first transition state in the aqueous oxidation of the Si-Si bond of SiH(SiH3)2-SiH3 (a cluster model of silicon) by H2O2 with HF, 3 further explicit waters, etchant at 1 mol/L, its parts already together, multistep oxidation; at this point: Si-O forms and 4 H transfers / B3LYP-D4/C-PCM / Si–Si_LG distance (LG: leaving group) 2.351 Å / unsigned wavenumber of the imaginary mode 184 1/cm
vitreous Hf₂Si₂O₅N₂, reaction Si-O + H2O → Si-OH + H-O of one molecule with one Si-O bond, 3 typical bonds, averaged / r2SCAN+rVV10 (remark: barely checked against measurements; a learned potential made the glass; probably about 0.2 eV too low, to judge by coupled cluster on molecules; the search is unsure in glasses with a metal; at some sites the attacked bond doesn't fully break; a higher saddle may lie on the way; at some sites a higher saddle may lie on the way) / ETS (vs. free gas + empty glass) 1.68 eV
gas-phase reaction ZnH(hmds) → Zn + SiMe3(NHSiMe3), hmds: bis(trimethylsilyl)amido / transition-state theory on ωB97M(2)//PBE0-D3(BJ) (remark: not checked against measurements) / common logarithm of the unimolecular rate coefficient in the high-pressure limit (s⁻¹), 200 °C -19.5 / common logarithm of the unimolecular rate coefficient in the high-pressure limit (s⁻¹), 300 °C -13.7 / common logarithm of the unimolecular rate coefficient in the high-pressure limit (s⁻¹), 400 °C -9.6
the gas-phase reaction GeH3(NEtMe) → GeH3 + NEtMe / r2SCAN-D4//PBE0-D3(BJ) (remark: not checked against measurements) / DH_298 (bond dissociation enthalpy) 263.5 kJ/mol
O interstitial in amorphous In-Ga-Zn-O (In:Ga:Zn = 4:1:1), at a site where it rests at charge 0 as a peroxide ion, with O bonded to Ga at 1.94 Å, Zn at 2.11 Å, In at 2.47 Å, and O bonded to In at 2.25 Å, In at 2.29 Å / r²SCAN (remark: a learned potential made the glass; not checked against measurements, and a related check on crystals missed; a single hole may be bound too weakly; one site in one model) / effective correlation energy U 0.26 eV
bare β-Ga₂O₃ (010) surface, C atom (in C5HF6O2; bonded to O and 2 C, and to O of the surface) of reacted hexafluoroacetylacetone (enol) (split into C5HF6O2 (on Ga and O) and H (on O)), adsorbed at an areal density of 0.73/nm² / HSE06 ΔSCF on r2SCAN+rVV10 geometries (remark: not checked against measurements; the surface is metastable, as it has a lower form; other products may be lower) / relative C 1s binding energy (zero at C bonded to O and 2 C in Hhfac vapour, 1.23, 1.43 and 1.54 Å from the neighbouring heavy atoms) -0.35 eV
β-trisilicon tetranitride, B_Si–Si_N complex, most favourable atomic arrangement for each defect charge / HSE06 (remark: the supercell may bias an open shell's anisotropy; not checked against measurements) / change in charged-state formation energy at EF = VBM, q = +1, hydrostatic ΔV/V = -1.5% 150 meV / change in charged-state formation energy at EF = VBM, q = +1, hydrostatic ΔV/V = +1.5% -155 meV / formation energy at -2% (001) biaxial strain relative to the unstrained crystal, charge state +1, Fermi level at the valence band maximum 829 meV / formation energy at +2% (001) biaxial strain relative to the unstrained crystal, charge state +1, Fermi level at the valence band maximum -940 meV / change in defect formation energy at -1% strain under uniaxial stress along [100] for charge state +1, most favorable orientation, Fermi level at the VBM 96 meV / change in defect formation energy at +1% strain under uniaxial stress along [100] for charge state +1, most favorable orientation, Fermi level at the VBM -146 meV
NF₃/a-HfO₂ with 6.7 surface OH groups per nm², adsorbed as the whole molecule, 0.84 per square nanometre / r2SCAN+rVV10 (remark: one small patch, and a learned potential made the glass) / surface distortion energy 0.01 eV / distortion energy of the adsorbate, E_dist,ads 0.01 eV / interaction energy (E_int) of the distorted fragments, adsorbate and surface -0.52 eV / E_ads,nl (nonlocal dispersion part of the adsorption energy) -0.26 eV / change in vibrational zero-point energy (ZPE) due to adsorption 0.03 eV / ω_max of the adsorbate (harmonic) 1056 1/cm
gas-phase ligand exchange Pt(MeCp)(CH3)3 + SiH3N(CH3)2 → Pt(N(CH3)2)(MeCp)(CH3)2 + SiH3CH3 / transition-state theory with Eckart tunneling on PW6B95-D3(BJ)//ωB97X-D3(BJ) (remark: not checked against measurements) / log10(k∞/cm³ molecule⁻¹ s⁻¹) at 100 °C -43.3 / log10(k∞/cm³ molecule⁻¹ s⁻¹) at 200 °C -37.9 / log10(k∞/cm³ molecule⁻¹ s⁻¹) at 300 °C -34.3 / log10(k∞/cm³ molecule⁻¹ s⁻¹) at 400 °C -31.7
bare (001) surface of C54-TiSi₂, surface Ti atom (bonded to 8 Si, and to I of the adsorbate; level with the adsorbate-free surface's top heavy atom; one of 2 alike) beside intact adsorbed SiH2I2, adsorbed at an areal density of 0.64/nm² / r2SCAN+rVV10 (remark: the thin slab distorts; the surface is metastable, as it has a lower form; at best metastable, as a reacted form is lower) / Ti-Si bond length (min) 2.55 Å / maximum Ti–Si bond length 2.88 Å / length of the Ti-I bond to the adsorbed species 2.91 Å
gas-phase reaction e + Nb(OH) → OH⁺ + Nb + 2e / CCSD(T)//ωB97X-D3(BJ) (remark: not checked against measurements) / 0 K thermochemical threshold energy 17.71 eV
amorphous As₂Se₃ with one added Cu atom, charge state q = 0, arithmetic mean over cells / DD-PBE0 on r2SCAN geometries (remark: not checked against measurements; a learned potential made the glass; charge or spin leaves the guest in some cells; the guest binds to a flaw of the glass in some cells) / migration barrier over 10 Å from the lowest-energy site 0.70 eV
H-passivated Si(100)-2×1 surface made up of H–Si–Si–H dimers, band of the Mo-Cl stretch of Cl bonded to Mo (mixed with the motion of the slab's own bonds; one mode per cell) at the reacting site after the step Si-H* + MoCl5 → Si-MoCl4* + HCl, simulation cell of 1.2 nm² / PBEsol (remark: the product may have lower forms; less sure, as it couples to atoms that were held) / band position (harmonic approximation) 297 1/cm
single Zn atom on freestanding 1H-MoS₂ monolayer with one S vacancy in the top S layer / HSE06+rVV10 on r2SCAN+rVV10 geometries (remark: not checked against measurements; assumes that the spin changes freely) / penetration barrier from above, relative to the landing site 5.06 eV / through-sheet diffusion barrier from below, starting at the landing site 3.91 eV
gas-phase dissociative electron attachment e⁻ + AlH2(OtBu) → AlH2 + OtBu⁻ / CCSD(T)//ωB97X-D3(BJ) (remark: not checked against measurements) / 0 K thermochemical threshold energy 3.22 eV
NbF5 adsorbed on bare Cu(111), coverage 1.14 per nm², intact / r2SCAN+rVV10 / surface distortion energy 0.01 eV / distortion energy of the adsorbate, E_dist,ads 0.43 eV / interaction energy (E_int) of the distorted fragments, adsorbate and surface -1.01 eV / E_ads,nl (nonlocal dispersion part of the adsorption energy) -0.38 eV / change in vibrational zero-point energy (ZPE) due to adsorption -0.02 eV / ω_max of the adsorbate (harmonic) 702 1/cm
hydrogen-covered silicon (110) surface, reaction H* + H* → H2(g) (recombinative desorption) at two bonded surface atoms (Si-H and Ge-H), surface supercell of 1.25 nm² / transition-state theory on rev-vdW-DF2//r2SCAN+rVV10 (remark: r2SCAN+rVV10 missed its lab check on barriers; a higher saddle may lie on the way; other bonds change too; the surface rearranged as it relaxed) / lg(k/s⁻¹) at 400 °C -2.4 / lg(k/s⁻¹) at 600 °C 1.3 / lg(k/s⁻¹) at 800 °C 3.6 / lg(k/s⁻¹) at 1000 °C 5.2
amorphous SiO₂ surface with an OH density of 4.1 nm⁻², pentanenitrile adsorbed, supercell area of 1.45 nm² / transition-state theory on ωB97M-V//r2SCAN+rVV10 (remark: not checked against measurements; one patch of a glass that a learned potential made; the slab has a lower form) / Arrhenius activation energy for molecular desorption (250 °C) 1.14 eV / log10 of the rate constant for non-dissociative desorption in s⁻¹ at 150 °C 4.6 / log10 of the rate constant for non-dissociative desorption in s⁻¹ at 250 °C 7.2 / log10 of the rate constant for non-dissociative desorption in s⁻¹ at 350 °C 8.9 / log10 of the rate constant for non-dissociative desorption in s⁻¹ at 450 °C 10.2
(0001)-oriented wurtzite ZnO between short-circuited oxygen-terminated RuO₂(101) electrodes, 8 cation planes thick, rutile RuO2 strained to fit the film, abrupt single-domain model / r2SCAN+rVV10 (remark: not checked against measurements) / principal strain ε_min of the electrode constrained to the film lattice (negative if compressive) -3.8 % / principal strain ε_max of the electrode constrained to the film lattice (negative if compressive) 2.6 %
threefold-coordinated C atom (Si_3≡C•) near the interface of SiO₂ on polar 4H-SiC faces, 0.8 Å into the 4H-SiC from interface 2, the C face, (000-1), of 4H-SiC against SiO2, total charge 0, reaction: C• + H2 → C-H + H / HSE06 (remark: one path at one site in one model; the H2 is bound to the site; the released atom ends up bonded, not free; a doubtful saddle; no saddle lies above both ends; this method missed its lab check) / forward energy barrier 0.00 eV / backward barrier 0.98 eV
SiH₃F adsorbate on CoSi₂(111), Si-terminated / RPBE//rev-vdW-DF2 (remark: the same calculation in rev-vdW-DF2 missed its lab check) / ΔE_ads (negative for stable adsorption) 0.09 eV / E_f [HF(g)/SiH₄(g)/H₂(g) reference] -0.89 eV
aqueous complex formation ([Zn(H₂O)₆]^2+ + C₂H₃O₃^- = [Zn(C₂H₃O₃)(H₂O)₄]^+ + 2 H₂O), ligand, in any protonation state: glycolate / r2SCAN-D4/SMD//B3LYP-D4 with no outer waters (remark: the same calculation in ωB97M-V/SMD missed its lab check; the method's mean absolute error on like measurements is 8.8 log units) / log10 of the stability constant at 25 °C 5.3
low-density amorphous InGaZnO₄ (5.24 g/cm³), O atom (bonded to 1 In, 1 Ga and 1 Zn; 2.77 Å from the defect) at interstitial H (charge -1; as a hydroxyl; nearest metals Zn at 2.4 Å, In at 2.6 Å, In at 3.0 Å, Ga at 3.2 Å and Ga at 3.2 Å) / r²SCAN (remark: not checked against measurements; a learned potential made the glass; metals trap two of the electrons, and in HSE06 such forms are almost never as stable as charge +1; includes a lasting rearrangement of the glass; without the cell's charged background, about 0.2 eV higher per unit of positive charge; with the core hole its sign may differ) / initial-state O 1s core-level binding energy shift relative to the O average in the defect-free film 0.15 eV / ΔEB(O 1s, initial state) with respect to the same site in the defect-free cell 0.19 eV
gas-phase reaction WO(NMe2)4 → WO(NMe2)3 + NMe2 / ωB97M(2)//PBE0-D3(BJ) (remark: not checked against measurements) / DH_298 (bond dissociation enthalpy) 229.8 kJ/mol
HfZrO₄ (hafnium zirconate) (Pc), Ge_Hf defect, polar orthorhombic phase, Hf and Zr in alternate (001) planes, charge -1, spin 1/2, about C1 symmetry, nucleus: O with 1 Ge at 1.86 Å, 1 Hf at 2.14 Å and 1 Zr at 2.20 Å, 1.86 Å from the atom with the most spin / HSE06 (remark: this charge is never the stable one) / spin-up minus spin-down p occupation in the atom's PAW sphere 0.082 electrons
NEt3 adsorbed on TiN(111), with a full layer of O in the places of the next N, and H on one O in three, adsorbed as the whole molecule, 1.08 per square nanometre / r2SCAN+rVV10 (remark: not checked against measurements; an idealized termination; at best metastable, as a reacted form is lower in r2SCAN+rVV10) / binding energy to the surface (negative if bound) -0.66 eV
NH₂/OH/NH-terminated amorphous Si₂N₂O (1.7, 3.4 and 3.4 groups/nm², respectively), MoO2Cl2 adsorbed on a full inhibitor layer of (dimethylamino)trimethylsilane (bound by SiMe3(NMe2) + H* → SiC3H9* + C2H7N; 2.5 per nm²), less one molecule per cell,, supercell area of 1.18 nm² / HSE06-D3(BJ)//r2SCAN+rVV10 (remark: not checked against measurements; one patch of a glass that a learned potential made; the slab has a lower form) / molecular E_ads, negative for exothermic adsorption -1.27 eV
transition state of the gas-phase reaction Hf(CH3O)(MeCp)2(CH3) + C6H5OH → Hf(OC6H5)(CH3O)(MeCp)2 + CH4, singlet path; second reactant: a molecular model of a phenolic hydroxyl; surface modeled: an oxidised carbon mask, or a resist / ωB97X-D3(BJ) / bond-forming H···C distance 1.45 Å / MBO(H···C) for the bond being formed 0.42
hydrogenated amorphous silicon carbonitride (a-SiCN:H, 39 at.% H, Si₃₆N₂₂C₂₈H₅₄ cell), reaction Si-CH3 + CH3OH → Si-OCH3 + CH4 of one molecule with one Si-CH3 bond, scissile bond of 1.87 Å chosen to give a low-energy transition structure, attacked Si center bearing 2 N and 2 C, departing C bearing 3 H and 1 Si, angled 109°, 110° and 114° from that bond / rev-vdW-DF2 on r2SCAN+rVV10 geometries (remark: not checked against measurements; the glass is a bond-switching model) / pre-reaction complex (PRC) formation energy from the free gas molecule and the empty glass host -0.33 eV
gas-phase ion-pair formation e⁻ + CF3CF=CHF → CF3CCHF⁺ (rearranged) + F⁻ + e⁻, parent molecule: (Z)-1,2,3,3,3-pentafluoropropene / B2GP-PLYP-D3(BJ)//ωB97X-D3(BJ) (remark: not checked against measurements) / 0 K thermochemical threshold energy 9.50 eV
dissociative ionization of gas-phase GeH₂(AsH₃) by electron impact to give GeH(AsH₃)⁺ + H + 2e⁻ / PBE0-D3(BJ)//ωB97X-D3(BJ) (remark: not checked against measurements) / 0 K thermochemical threshold energy 9.61 eV
second intermediate in the aqueous cleavage of the B-N bond of B(NH2)(OH)-NHB(NH2)2 (a cluster model of boron nitride) by HF with H3O⁺, 3 further explicit waters, etchant at 1 mol/L, its parts already together, associative path; at this point: adduct / B3LYP-D4/C-PCM / B–N_LG distance (LG: leaving group) 1.594 Å / length of the new B-F bond 1.415 Å / angle between the newly formed bond and the leaving-group bond 107 °